Computed values

Formula  Space group  System  Functional  Remark  Result  measured
KLi$_{7}$Mn$_{2}$O$_{6}$  C2/m  -  PBE+U  -  formation energy -1.94 eV per atom  -
In3Ga3AlSb7  R3m  -3% uniaxial strain along [0001], other dimensions held  LAK  -  strain-induced change in total energy 9.099 meV/atom; tension-positive uniaxial stress -2.833 GPa  -
Sn2Ge3Te5  C2/m  +1% biaxial strain in the (001) plane  rev-vdW-DF2  -  strain-induced change in total energy 1.749 meV/atom; mean in-plane stress (negative in compression) 0.915 GPa  -
Si$_{2}$GeSb$_{4}$  P2$_{1}$/m  -  RPBE  -  electronic density of states near the Fermi level (within about 0.4 eV) 0.361 states/eV per atom  -
TaNbO$_{5}$  P2/m  (001) biaxial strain, ε$_{∥}$ = +2.4%, ε$_{⊥}$ = 0  DFT-PBEsol  -  conduction-band effective mass 1.27 m_0  -
wurtzite AlP  P63mc  +2% uniaxial strain along [1-100], other dimensions held  BLYP  -  strain-induced change in total energy 3.758 meV/atom; tension-positive uniaxial stress 2.681 GPa  -
ordered AlP$_{0.5}$As$_{0.5}$  R3m  +2.25% biaxial strain parallel to (11-20)  SevenNet-0+D3(BJ) (machine-learned potential)  -  cell volume per atom 22.0 Å3/atom  -
HgS  P6$_{3}$/mmc  -  DFT-r2SCAN  doubtful  formation energy 0.04 eV per atom  HgS (phase not stated): formation enthalpy -58.2 kJ/mol (298 K)